Calculated properties

At the PBEsol level, diffusion of the pair of substitutional Cl and a vacancy on Al sites along the coincidence interface of Al3Sc(111) with N-terminated WC-type TaN(0001) (matched at 1:4 surface cells, rotated by 0°, TaN strained by -1.6% and -1.6%) (remark: the same calculation in r2SCAN missed its lab check; an idealized interface; a lower path may exist) shows a migration barrier (along [10-1]) of 1.66 eV, a migration barrier (along [-12-1]) of 1.66 eV, a migration barrier in the easiest direction minus the bulk's of 0.15 eV and a migration barrier in the easiest direction minus the bulk's, plus the segregation energy of -0.84 eV.

At the r²SCAN level, In migration by the interstitial mechanism in θ-Al2O3 (C2/m) (path: the lowest for long-range travel along one line, charge +1) (remark: not checked against measurements) shows a migration barrier of 1.00 eV.

According to RPBE, diffusion of the pair of substitutional Al and a vacancy on Si sites along the Σ11 (113)[1-10] symmetric tilt grain boundary in fluorite NiSi2 (remark: not checked against measurements) has a migration barrier (along [1-10]) of 1.93 eV, a migration barrier (along [33-2]) of 2.30 eV, a migration barrier in the easiest direction minus the bulk's of 0.67 eV and a migration barrier in the easiest direction minus the bulk's, plus the segregation energy of -0.08 eV.

At the r²SCAN level, vacancy-assisted Sb migration in Al₃Sc (Pm-3m) (on Al's site, paired with a vacancy of Al) (remark: not checked against measurements; activation energies built on it missed their lab check) shows a migration barrier (in all three dimensions) of 1.23 eV and a top of the highest hop in which the guest moves (above the lowest guest-vacancy pair) of 1.03 eV.

At the PBEsol on r2SCAN geometries level, Ir migration by the vacancy mechanism in Ta2AlC (P63/mmc) (on Al's site, paired with a vacancy of Al) (remark: not checked against measurements; activation energies built on it missed their lab check) shows a migration barrier (within the (001) plane) of 0.85 eV and a top of the highest hop in which the guest moves (above the lowest guest-vacancy pair) of 0.85 eV.

According to PBEsol on r2SCAN geometries, vacancy-assisted Fe migration in RuTi (Pm-3m) (on Ti's site, paired with a vacancy of Ti) (remark: not checked against measurements; an upper bound; activation energies built on it missed their lab check) has a migration barrier (in all three dimensions) of 2.64 eV and a top of the highest hop in which the guest moves (above the lowest guest-vacancy pair) of 2.45 eV.

According to PBEsol on r2SCAN geometries, Mo migration by the interstitial mechanism in RhSi (Pnma) (axes b < a < c) (remark: not checked against measurements) has a migration barrier (along [010]) of 0.93 eV, a migration barrier (in all three dimensions) of 1.55 eV, a solution energy at the highest saddle (against bulk Mo) of 5.21 eV, an energy of the true interstitial above the lowest form, where it takes a host atom's site of 0.64 eV and a migration barrier as a true interstitial, never resting on a host atom's site of 1.10 eV.

According to r²SCAN, diffusion of interstitial Ga in MoC (P-6m2) (remark: not checked against measurements) has a migration barrier (within the (001) plane) of 1.50 eV, a upper bound on the migration barrier (in all three dimensions) of 4.49 eV and a solution energy at the highest saddle (against bulk Ga) of 8.49 eV.

At the RPBE level, diffusion of the interstitial B along the Σ7 (321)[-111] symmetric tilt grain boundary in CsCl-type NiAl (remark: not checked against measurements) shows a migration barrier (along [-111]) of 0.96 eV, a migration barrier (along [1-45]) of 2.10 eV, a migration barrier in the easiest direction minus the bulk's of 0.78 eV and a migration barrier in the easiest direction minus the bulk's, plus the segregation energy of -1.62 eV.

According to PBEsol, diffusion of the interstitial C along the coincidence interface of NiAl(110) with Ru(0001) (matched at 8:15 surface cells, rotated by 30°, Ru strained by -0.2% and -2.2%) (remark: the same calculation in r2SCAN missed its lab check; an idealized interface) has a migration barrier (along [001]) of 1.95 eV, a migration barrier (along [1-10]) of 1.34 eV, a migration barrier in the easiest direction minus the bulk's of 0.92 eV and a migration barrier in the easiest direction minus the bulk's, plus the segregation energy of -1.49 eV.

According to r²SCAN, V migration by the interstitial mechanism in TaN (P-62m) (remark: not checked against measurements) has a migration barrier (within the (001) plane) of 1.34 eV and a migration barrier (in all three dimensions) of 1.49 eV.

At the PBEsol on r2SCAN geometries level, vacancy-assisted Si migration in TaB₂ (P6/mmm) (on Ta's site, paired with a vacancy of Ta) (remark: not checked against measurements; an upper bound; activation energies built on it missed their lab check) shows a migration barrier (within the (001) plane) of 4.72 eV, a upper bound on the migration barrier (in all three dimensions) of 7.28 eV and a top of the highest hop in which the guest moves (above the lowest guest-vacancy pair) of 0.92 eV.

At the RPBE on r2SCAN geometries level, vacancy-assisted La migration in HfB₂ (P6/mmm) (on Hf's site, paired with a vacancy of Hf) (remark: not checked against measurements; activation energies built on it missed their lab check) shows a migration barrier (within the (001) plane) of 6.02 eV, a upper bound on the migration barrier (in all three dimensions) of 9.25 eV and a top of the highest hop in which the guest moves (above the lowest guest-vacancy pair) of 3.52 eV.

At the HSE06 level, diffusion of interstitial Cu in CdTe (path: the lowest for long-range travel, charge +1) (remark: not checked against measurements) shows a migration barrier of 0.44 eV.

At the optB86b-vdW on r2SCAN geometries level, vacancy-assisted Bi migration in ZrB₂ (P6/mmm) (on Zr's site, paired with a vacancy of Zr) (remark: not checked against measurements; an upper bound; activation energies built on it missed their lab check) shows a migration barrier (within the (001) plane) of 5.35 eV, a upper bound on the migration barrier (in all three dimensions) of 8.32 eV and a top of the highest hop in which the guest moves (above the lowest guest-vacancy pair) of 1.20 eV.

According to PBEsol, diffusion of the pair of substitutional Al and a vacancy on Ti sites along the Σ3 (111)[1-10] symmetric tilt grain boundary in rock-salt TiN (remark: not checked against measurements) has a migration barrier (along [1-10]) of 4.02 eV, a migration barrier (along [11-2]) of 4.02 eV, a migration barrier in the easiest direction minus the bulk's of 0.08 eV and a migration barrier in the easiest direction minus the bulk's, plus the segregation energy of 0.09 eV.